Simulation summary

1. Al7 Cu2 Sc3 in C2/m, Sn_Al (6-fold site), substitution level 1/21: MACE-MPA-0 (machine-learned potential) energy of substitution 0.68 eV